Q: What does PET-OMat-S (machine-learned potential) give for A15 PtCr$_3$ (Pm$\bar{3}$n) (initial space group P42/mmc)?
A: The structural energy difference relative to the Pm$\bar{3}$n form is 0.000 meV/atom.